Formula & Symmetry & Case & Theory & Remark & Result \\
\hline
amorphous HfO₂ slab with a coverage of 6.7 OH nm⁻², holding the Ru(dmbd)(CO)₂ fragment left when Ru(dmbd)(CO)₃ loses CO & - & reaction Ru(dmbd)(CO)2* + H2 → Ru(dmbd)(CO)(H2)* + CO, in-plane cell area 1.19 nm², pressure of the gas 10 Pa & transition-state theory on rev-vdW-DF2//r2SCAN+rVV10 & not checked against measurements; a higher saddle may lie on the way; one patch of a glass that a learned potential made; the ligand could probably leave far faster unaided; the precursor's own reaction is doubtful; the saddle covers only part of the step; with estimated vibrations & log10(k/s⁻¹) from the adsorbed state at 250 °C -0.4 \\
Mo (molybdenum) & Im3̄m & germanium on the molybdenum sublattice at the γus configuration for (110) slip by 1/2[11̄1] & PBEsol on r2SCAN geometries & not checked against measurements & segregation energy at the site closest to the fault plane (negative = bound) -0.689 eV \\
alpha-Al2O3 & R-3c & Zn on Al's site, charge 0, spin 1/2, about C1 symmetry, nucleus: O with 3 Al at 1.85 to 1.94 Å and 1 Zn at 2.11 Å, 2.6 Å from the atom with the most spin & DD-PBE0 on HSE06 geometries & - & a_iso(¹⁷O) -13.3 MHz; oxygen-17 anisotropic hyperfine constant b, defined by A∥ = a + 2b -15.4 MHz; quadrupolar coupling constant χ of oxygen-17 2.89 MHz; integrated spin magnetization in the atom's Voronoi volume 0.087 electrons \\
an isolated pair of neutral I and Tl atoms & - & lowest electronic state found, spin-unrestricted & scalar-relativistic r2SCAN & - & difference between the numbers of majority- and minority-spin electrons at 1.5 Å 0.00; difference between the numbers of majority- and minority-spin electrons at 1.6 Å 0.00; difference between the numbers of majority- and minority-spin electrons at 1.8 Å 0.00; difference between the numbers of majority- and minority-spin electrons at 2 Å 0.00; difference between the numbers of majority- and minority-spin electrons at 2.2 Å 0.00; difference between the numbers of majority- and minority-spin electrons at 2.4 Å 0.00 \\
pair of neutral Ar and Cd atoms in vacuum & - & most stable electronic state found & scalar-relativistic r2SCAN & - & ε_HOMO(R = 0.25 Å) -8.06 eV; ε_HOMO(R = 0.3 Å) -7.46 eV; ε_HOMO(R = 0.35 Å) -5.47 eV; ε_HOMO(R = 0.4 Å) -3.66 eV; ε_HOMO(R = 0.5 Å) -2.16 eV; ε_HOMO(R = 0.6 Å) -2.76 eV \\
the gas-phase dissociative electron attachment e⁻ + CFI2 → CI2 + F⁻ & - & - & PBE0-D3(BJ)//ωB97X-D3(BJ) & not checked against measurements & thermochemical onset at 0 K 1.21 eV \\
hydroxylated α-cristobalite SiO₂(101) (single silanols, 4.9 OH/nm²) & - & adsorbed product of the step O-SiH2(NEt2)* + NH3 → O-SiH2(NH2)* + HNEt2 (earlier: SiH2(NEt2)2 binds at O-H and loses NEt2 as HNEt2), adsorption density 0.61 nm⁻² & r2SCAN on r2SCAN+rVV10 geometries & the product may have lower forms & ΔE_vac (adsorbate-covered minus adsorbate-free surface) -0.37 eV \\
amorphous TiO2 with 4.1 OH per nm² & - & reaction [C4H9S]* + MoCl5 → Cl* + [C4H9S]MoCl4 at a full inhibitor layer of butanethiol (bound by BuSH + OH* → C4H9S* + H2O; 2.7 per nm²), less one molecule per cell,, 1.46 nm² cell, gas at 10 Pa & transition-state theory on HSE06-D3(BJ)//r2SCAN+rVV10 & not checked against measurements; from a constrained structure, not a true saddle; in the adsorbed product the ligand only bridges to the surface; one patch of a glass that a learned potential made; the products lie above the transition state; with estimated vibrations & decadic logarithm of the reverse reaction rate constant, k in s⁻¹, at 400 °C 12.7 \\